Ca2CuLiN2 (P42/mnm); r2SCAN+rVV10; magnetic moment: 0.00 Bohr magnetons per atom
NiPdSi2 (1 1 0) (P21/m), without spin polarization; r2SCAN; surface energy σ: 1.50 J/m^2
SeTe2Zn3 (Cc); r2SCAN; max. principal κ_L (300 K, BTE, r2SCAN): 10.70 W/(m·K)
Cd2Mg2Se3Te (C2); HSEsol; calculated E_g: 2.29 eV
Ca2PbO4 (Pbam); a photodiode's simulation (drift-diffusion, with HSE06's gap and AMSET on r2SCAN's bands); photodetector bandwidth: 10.06 GHz; bandwidth-efficiency product: 10.06 GHz; photocurrent density at saturation: 1063.5 A/cm²; quantum efficiency η at λ = 266 nm: 100 %
AgBiW2O8 (silver bismuth tungstate) (C2/m); r2SCAN with independent particles and HSE06's gap, at 589 nm; double refraction at 589 nm (if that is longer than the direct-gap wavelength): 0.124; refractive index at 589 nm (for photon energies below the direct gap): 2.29
C40 niobium disilicide (P6222); phonons alone in r2SCAN, at 300 K; r2SCAN electron mean free path at 300 K: 8.1 nm
NiTi2Zr (Cmcm); r2SCAN; bulk resistivity at room temperature: 46.8 μΩ-cm
Cu2Ga2Se3S (C2); Boltzmann equation in r2SCAN; wave-like tunneling fraction of the lattice thermal conductivity at 300 K from the Boltzmann transport equation with r2SCAN: 1.42 %; max-to-min anisotropy ratio of the phonon thermal conductivity at 300 K from r²SCAN BTE calculations: 1.11; smallest principal value of the lattice thermal conductivity tensor at 300 K from the Boltzmann transport equation with r²SCAN: 6.71 W/(m·K); ⟨Γ/ω⟩ (phonon BTE, r2SCAN, 300 K): 2.14 %; BTE-calculated mean phonon thermal conductivity κ_ph at 300 K using the r²SCAN functional: 7.00 W/(m·K)
HgTm2 (1 1 1) (Pnma); r2SCAN+rVV10; electron work function: 3.08 eV
BaCuGe (P-6m2); r2SCAN, from the Fermi surface; mean intraband plasma frequency: 4.22 eV
Cu3La2Pd (Fmmm); r2SCAN; bulk modulus K: 77 GPa
C3Si2Ti5 (R-3m); r2SCAN; bulk modulus K: 185 GPa
Ca2InTaO6 (P21/c); r2SCANh; calculated min. direct gap: 5.73 eV; calculated SOC-corrected band gap: 5.50 eV; calculated density: 6.32 g/cc; formation energy ΔE_cp relative to the most competing phases: -14 meV/atom
F6GaLiRb2 (R-3m); r2SCAN; shear modulus: 26 GPa; elastic modulus: 67 GPa
BeNi4Zn3 (1 0 3) (P4/mmm), without spin polarization; r2SCAN; electron work function: 4.74 eV
AlCoFe2 (P4/nmm); r2SCAN; magnetic moment: 1.56 Bohr magnetons per atom
H2O5V2 (C2/m), temperature: 300; Boltzmann equation in the hybrid HSE06+D3; HSE06-BTE average phonon linewidth normalized by frequency at 300 K: 6.49 %; coherence fraction κ_C/κ_L at 300 K (HSE06, BTE): 7.43 %
ScNbTc (P4/nmm); r2SCAN+rVV10; magnetic moment: 0.00 Bohr magnetons per atom
Ni2TiIn (Fm-3m); r2SCAN; r2SCAN electron-phonon resistivity at 300 K in the lowest-resistivity direction, including any SOC correction: 55.53 μΩ-cm; phonon-limited mass resistivity at 300 K: 462.7 μΩ cm g/cm³
K4MnO4 (P-1); r2SCAN; shear modulus: 15 GPa; elastic modulus: 41 GPa
Ge2H4Mg3O9 (P31m); r2SCAN; calculated density: 3.20 g/cc; formation energy ΔE_cp relative to the most competing phases: -19 meV/atom; cohesive energy: 4.68 eV/atom
AlSiO3 (P-31m); Boltzmann equation in r2SCAN; wave-like tunneling fraction of the lattice thermal conductivity at 300 K from the Boltzmann transport equation with r2SCAN: 1.00 %; max-to-min anisotropy ratio of the phonon thermal conductivity at 300 K from r²SCAN BTE calculations: 2.17; smallest principal value of the lattice thermal conductivity tensor at 300 K from the Boltzmann transport equation with r²SCAN: 43.12 W/(m·K); r2SCAN average phonon linewidth-to-frequency ratio at 300 K: 0.5 %; lattice thermal conductivity (κ_xx + κ_yy + κ_zz)/3 at 300 K in r2SCAN: 76.76 W/(m·K)
BaC2O6Rb2 (R-3m); HSE06; calculated min. direct gap: 5.43 eV
Al2Co3Fe (P4/mmm); r2SCAN; calculated density: 6.95 g/cc; formation energy ΔE_cp relative to the most competing phases: 22 meV/atom; cohesive energy: 4.76 eV/atom; density of states at the Fermi energy: 0.22 per eV per atom
PrS6Y3 (P21/m); Boltzmann equation in r2SCAN+rVV10; wave-like tunneling fraction of the lattice thermal conductivity at 300 K from the Boltzmann transport equation with r2SCAN: 5.68 %; max-to-min anisotropy ratio of the phonon thermal conductivity at 300 K from r²SCAN BTE calculations: 1.86; smallest principal value of the lattice thermal conductivity tensor at 300 K from the Boltzmann transport equation with r²SCAN: 2.86 W/(m·K); ⟨Γ/ω⟩ (phonon BTE, r2SCAN, 300 K): 1.38 %; average κ_lat (r2SCAN+vdW, 300 K): 3.98 W/(m·K)
Co7Fe3 (C2/m); r2SCAN+DMFT at 600 K with a fixed double counting; DMFT luminous transmittance of a 10 nm thick metallic film: 20 %; paramagnetic gap from the DMFT optics calculation: 0.0 eV; conductivity spectral weight from 0 to 0.5 eV in DMFT, normalised to its band-theory value: 62 %; DMFT-calculated linear absorption coefficient for 5000 nm light: 40.7 per μm; reflectivity at 5000 nm (DMFT): 89 %; flat-surface solar absorptivity calculated by DMFT: 28 %
defect chalcopyrite zinc aluminum telluride; r2SCAN+rVV10; max. principal κ_L (300 K, BTE, r2SCAN): 6.53 W/(m·K)
CPbTh2 (P63/mmc); Meep, on r2SCAN; photomask dense-line image contrast: 94.2 %; mask-induced best-focus difference between two pitches: 9.3 nm
SbTe5 (1 0 2) (P2/m); r2SCAN+rVV10; surface energy σ: 0.40 J/m^2
InSSc2 (10-10) (P63/mmc); r2SCAN; surface energy σ: 0.90 J/m^2
Al2C (P63/mmc); r2SCAN; magnetic moment: 0.00 Bohr magnetons per atom